We ran r2SCAN meta-GGA on Cs₂F₆KRb₃ in C2/m and found that its mean Bader charge (Cs) is 0.89 e, its mean Bader charge (Rb) is 0.88 e, its mean Bader charge (K) is 0.88 e and its mean Bader charge (F) is -0.88 e.

We ran r2SCAN+rVV10 shifted to the HSE06 gap on BaMgSe₃Sr in Pnma and found that its onset of direct absorption at 1 per μm is 3.29 eV, its calculated onset above band gap is 0.40 eV, its onset of direct absorption at 10 per μm is 4.10 eV, its direct absorption at 589 nm is 0.00 per μm and its efficiency of an ideal solar cell 0.5 μm thick by direct absorption is 1.8 %.

When MgMnNa₂O₄ in P2/m is calculated with r2SCAN+U, the magnetic moment is 0.00 μB per atom.

We ran r2SCAN meta-GGA on Zr2IrGa3 in Cm and found that its mean Bader basin volume (Zr) is 14.7 Å³, its mean Bader basin volume (Ir) is 24.0 Å³ and its mean Bader basin volume (Ga) is 17.0 Å³.

We ran r2SCAN meta-GGA on Ag₃F₂Se in Immm (remark: metallic, and in good metals electrons carry most of the heat) and found that its bulk over shear modulus is 7.88, its longitudinal sound speed is 3.37 km/s, its transverse sound speed is 1.11 km/s, its mean sound speed is 1.26 km/s, its Debye temperature is 147 K and its minimum lattice thermal conductivity is 0.47 W/(m K).

We ran r2SCAN meta-GGA on LaPt₂SbSn in P4/nmm and found that its mean interband ε2 from 800 to 2500 nm is 22.

We ran r2SCAN meta-GGA on Cu₄Ge₄Ho₃ in Immm and found that its interband ε2 (0.5 eV) is 37, its interband ε2 (0.75 eV) is 21, its interband ε2 (1 eV) is 14, its interband ε2 (1.25 eV) is 14, its interband ε2 (1.5 eV) is 15 and its interband ε2 (2 eV) is 18.

When CuInSTe in I2₁2₁2₁ is calculated with r2SCAN+rVV10, the quadrupole coupling size (In) is 67.0 MHz, the highest NQR line (In) is 11.1 MHz, the field gradient Vzz (Te) is -26.7 ×10²¹ V/m², the field gradient's asymmetry (Te) is 0.72, the field gradient Vzz (S) is -6.94 ×10²¹ V/m² and the field gradient's asymmetry (S) is 0.37.

We ran r2SCAN+rVV10 on Bi₁₂Pt₄Sr in Im3̄ (remark: metallic, and in good metals electrons carry most of the heat) and found that its bulk over shear modulus is 4.15, its longitudinal sound speed is 2.96 km/s, its transverse sound speed is 1.26 km/s, its mean sound speed is 1.43 km/s, its Debye temperature is 139 K and its minimum lattice thermal conductivity is 0.32 W/(m K).

When Hf₃Mg₂Pt₃ in P6₃/mcm is calculated with r2SCAN meta-GGA, the width of hyperbolic range is 0.00 eV and the mean interband ε2 from 800 to 2500 nm is 37.

When AgPtSn₂Sr₂ in Pmc2₁ is calculated with r2SCAN meta-GGA, the nearest neighbours (Pt–Sn) is 2.75 Å, the nearest neighbours (Ag–Sn) is 2.86 Å, the nearest neighbours (Sr–Ag) is 3.27 Å and the nearest neighbours (Sr–Pt) is 3.27 Å.

When Rb2Li2HfSe4 in C2/m is calculated with HSE06 hybrid DFT, the calculated least direct gap is 1.87 eV, the calculated band gap with spin-orbit coupling is 1.78 eV and the calculated least direct gap with spin-orbit coupling is 1.78 eV.

When InPtRhY in F4̄3m is calculated with r2SCAN meta-GGA, the mean Bader charge (Y) is 1.72 e, the mean Bader charge (Rh) is -0.88 e, the mean Bader charge (Pt) is -1.36 e and the mean Bader charge (In) is 0.52 e.

When Hg₂Sr in Imma is calculated with r2SCAN meta-GGA, the permittivity at 633 nm (ε1) is -7.9 and the permittivity at 633 nm (ε2) is 15.

When Ca₂Ge₃LiPt₄ in P4̄m2 is calculated with r2SCAN meta-GGA, the absorption of a small sphere in water (400 to 700 nm) is 25 μm²/μm³ and the absorption of a small sphere in water (700 to 1350 nm) is 6.8 μm²/μm³.

When YNiSi3 in Cmmm is calculated with r2SCAN meta-GGA, the plasma frequency is 4.16 eV, the rms Fermi velocity is 6.78 ×10⁵ m/s, the resistivity times mean free path is 20.4 ×10⁻¹⁶ Ω m², the lowest plasma frequency is 2.61 eV, the highest plasma frequency is 4.88 eV and the resistivity times mean free path along best axis is 15.4 ×10⁻¹⁶ Ω m².

When InNaOSe in Pmc2₁ is calculated with r2SCAN meta-GGA, the distance to the next valence band is 0.00 eV.

We ran r2SCAN meta-GGA on CoNbRu₂ in Amm2 and found that its elastic constant (C44) is 70.3 GPa, its elastic constant (C55) is 88.6 GPa and its elastic constant (C66) is 106 GPa.

When Se₂SnZr in R3̄m is calculated with r2SCAN+rVV10, the field gradient Vzz (Se) is 10.0 ×10²¹ V/m² and the field gradient's asymmetry (Se) is 0.00.

When Au₃In₂Li₃ in R3m is calculated with r2SCAN meta-GGA, the nearest neighbours (Au–In) is 2.76 Å, the nearest neighbours (Li–Au) is 2.76 Å and the nearest neighbours (Li–Li) is 2.84 Å.

We ran HSE06 hybrid DFT on HfPSe in Immm and found that its calculated band gap with spin-orbit coupling is 0.00 eV.

When Zn6Ga in R-3 is calculated with r2SCAN meta-GGA, the resistivity times mean free path along worst axis is 12.8 ×10⁻¹⁶ Ω m².

We ran r2SCAN meta-GGA on LaNiRhSi2 in P4/nmm and found that its wavelength (dip in reflectance) is 630 nm and its reflectance (dip in reflectance) is 44 %.

We ran HSE06 hybrid DFT on FrRuS2 in Immm and found that its calculated band gap is 0.98 eV.

When AgPdSe₃ in C2/m is calculated with r2SCAN meta-GGA, the colour CIELAB (L*) is 74, the colour CIELAB (a*) is 0.00, the colour CIELAB (b*) is 9 and the colour CIELAB (C*) is 9.

When InSc₆Zn₂ in Immm is calculated with r2SCAN meta-GGA, the nearest neighbours (Zn–Zn) is 2.41 Å, the nearest neighbours (Sc–Zn) is 2.65 Å and the nearest neighbours (Sc–In) is 3.00 Å.

When HfN₃Ti₂ in Immm is calculated with r2SCAN meta-GGA, the plasma frequency is 6.85 eV, the rms Fermi velocity is 6.82 ×10⁵ m/s, the resistivity times mean free path is 7.46 ×10⁻¹⁶ Ω m², the lowest plasma frequency is 5.88 eV, the highest plasma frequency is 7.80 eV and the resistivity times mean free path along best axis is 5.93 ×10⁻¹⁶ Ω m².

When NdS₄TbTl₂ in P2/m is calculated with HSE06 hybrid DFT (remark: 4f levels left out), the calculated least direct gap is 2.24 eV, the calculated band gap with spin-orbit coupling is 2.10 eV and the calculated least direct gap with spin-orbit coupling is 2.22 eV.

We ran r2SCAN+rVV10 on TlSrCuCl4 in P21/m and found that its volume is 25.7 Å³ per atom.

We ran r2SCAN+U on CaLaO₆Ti₂ in P2 and found that its electron mass (at 5° from the normal to the ab plane) is 1.0 m_e, its electron mass (at 5° from a) is 1.6 m_e and its electron mass (along b) is 1.9 m_e.

We ran r2SCAN meta-GGA on Au₆Mg₂Pt in C2/m and found that its bulk modulus is 137 GPa.

We ran r2SCAN meta-GGA on BLa₂Pt₆Sb in Cm and found that its states at the Fermi level per eV per atom of its element (La 5d) is 0.43, its states at the Fermi level per eV per atom of its element (La 4f) is 0.060, its states at the Fermi level per eV per atom of its element (Pt 5d) is 0.23, its states at the Fermi level per eV per atom of its element (B 2p) is 0.33, its states at the Fermi level per eV per atom of its element (Sb 5s) is 0.032 and its states at the Fermi level per eV per atom of its element (Sb 5p) is 0.38.